{"compound": "Si: silicon with 3 B added and 1 Si removed, in charge state −1, structure 55c7c5", "method": "r2SCAN meta-GGA", "total energy change from the initial state [eV]": -1.00}